| formula | symmetry | system | functional | remark | result |
|---|---|---|---|---|---|
| aqueous [Ni(SO4)2(H2O)4]²⁻ | - | octahedral, triplet, ligand bound by 2 sulfuryl O; ligand, in any protonation state: sulfate | ωB97M-V/SMD//B3LYP-D4 with no outer waters | - | E(HOMO) -9.653 eV; ε_LUMO (orbital may be diffuse) 0.738 eV; ΔG_solv (implicit solvent) -841.4 kJ mol⁻¹; dipole moment about the center of mass 16.74 D |
| reaction TiHBr3* + H* → TiBr3* + H2* on Al-terminated γ-TiAl(110) | - | - | r2SCAN+rVV10//rev-vdW-DF2 | this method puts whole depositions too far uphill; the energy of spin polarization is rev-vdW-DF2's; the slab's lower magnetic state isn't used | ΔrE for separately adsorbed species 1.20 eV |
| the sublimation 1/2 Zn2(C8H18NO)2(Et)2(s) → ZnC10H23NO(g) (C8H18NO has SMILES CC(CN(C)C)C(C)(C)[O-]) | - | molecular crystal, space group P21/c, 2 formula units per primitive cell | rev-vdW-DF2 | this method missed its lab check on differences between like compounds; this functional's sublimation energies depend on the pseudopotentials | magnitude of the static lattice energy (vibrations neglected) 148.8 kJ mol⁻¹; Δ_subH at 298 K 144.9 kJ mol⁻¹ |
| amorphous In-Si-O (In:Si = 5:1) | - | - | DD-RSH-CAM (Thomas-Fermi range) | a learned potential made the glass; not checked against measurements; this method's gaps are too wide, to judge by measurements on In-Ga-Zn oxides; larger cells give narrower gaps | calculated Eg including tail states 4.03 eV |
| Mo(NH2)I4* → Mo(NH2)I3* + I* on the Mo/N-terminated β-Mo2N(001) surface | - | - | harmonic transition-state theory on optB88-vdW//rev-vdW-DF2 | the same calculation in rev-vdW-DF2 missed its lab check on barriers; the program warned about an electronic state; close to its periodic image, so may depend on the cell's size; no saddle, as the path falls straight to the products | log10 of the reverse rate constant in s⁻¹ at 300 °C, per site at unit coverages 1.2 |
| c-BN | - | O replacing N, q = +1, defect density 1×10²⁰ cm⁻³, without phonon-carrier scattering | PBEsol (partly with r2SCAN force constants) + T-matrix and Boltzmann transport | the same calculation in r2SCAN missed its lab check on dopants that give free carriers | κL (300 K, defect mass perturbation only) 860 W/m-K |
| zinc–bromine neutral-atom pair in isolation | - | lowest state identified, atoms colliding head-on, vs. initial relative kinetic energy | scalar-relativistic r2SCAN | not checked against measurements | closest-approach distance at 1 eV 1.762 Å; closest-approach distance at 3 eV 1.671 Å; closest-approach distance at 10 eV 1.497 Å; closest-approach distance at 30 eV 1.279 Å; closest-approach distance at 100 eV 1.018 Å; closest-approach distance at 300 eV 0.803 Å |
| Zn-doped α-PbO2-type TiO2 (1 Zn_Ti + 1 V_O per 8 f.u.) | - | lowest-energy configuration found, zero stress, space group P1 | HSE06 on r2SCAN+rVV10 geometries | not checked against measurements; the α-PbO2-type cell's phonons weren't tested | calculated energy gap 4.24 eV |
| gaseous ZnH(hmds)⁺ | - | doublet, cation of: (bis(trimethylsilyl)amido)hydridozinc | ωB97X-D3(BJ) | - | Zn Hirshfeld charge 0.56 e; Hirshfeld charge on the terminal H atom bonded to the central Zn -0.11 e; Hirshfeld charge on the bis(trimethylsilyl)amido ligand 0.55 e; net Hirshfeld spin population at the Zn site 0.04; Hirshfeld atomic spin population of the lone hydrogen atom on the central zinc 0.00; Hirshfeld spin population on the bis(trimethylsilyl)amido ligand 0.96 |
| amorphous Ga-Zn-O with Ga:Zn = 2:1 | - | O atom (bonded to 2 Ga and 1 Zn; 3.76 Å from the defect) at interstitial H (charge -1; as a hydroxyl; nearest metals Ga at 2.4 Å, Zn at 2.4 Å, Ga at 2.7 Å, Ga at 2.9 Å and Ga at 2.9 Å) | DFT (r2SCAN) | such values missed their lab check; a learned potential made the glass; metals trap two of the electrons, and in HSE06 such forms are almost never as stable as charge +1; includes a lasting rearrangement of the glass | ¹⁷O quadrupole coupling C_Q (eQV_zz/h) 5.31 MHz; electric field gradient asymmetry parameter 0.33 |
| substitutional Y on the Ta site in amorphous Ta4N5 | - | site-averaged | DFT (r2SCAN) | not checked against measurements; a learned potential made the glass | E_sub (vs. bulk Y and bulk Ta) -0.95 eV |
| wurtzite GaN co-doped with Mg (8.33% of cation sites) and Hf (8.33% of cation sites) | - | (0001) thin film under 0% biaxial strain, one quasirandom Ga40Mg4Hf4N48 supercell, monodomain state | DFT (PBEsol) | the same calculation in r2SCAN+rVV10 missed its lab check | d33,f (clamped film, out-of-plane) 4.03 pm/V |
| Pd | Fm-3m | coherent twin boundary on (111), under 3% tensile strain along the plane's normal, counting the work against that constant stress | DFT (r2SCAN) | not checked against measurements | fault energy per unit area 59.8 mJ/m² |
| CH3CNCH3* -> CH3NCCH2* + H* on IrSi(011) with Si termination, in the b < a < c setting | - | - | RPBE//rev-vdW-DF2 | not checked against measurements | ΔrE for separately adsorbed species 0.45 eV |
| an O vacancy near the interface of amorphous HfO2 on amorphous Al2O3 | - | 1.9 Å into the amorphous Al2O3 from interface 2, at a site bonded to 3 Al + 1 Hf, Fermi level at the VBM of amorphous HfO2, against O2 molecules | DFT (r2SCAN) | one site in one model; not checked against measurements | defect formation energy in charge state 0 6.42 eV |
| gaseous SnCl3(OEt) | - | name: trichloro(ethoxo)tin | ωB97X-D3(BJ) | - | θ_max(Cl–Sn–O) 112 ° |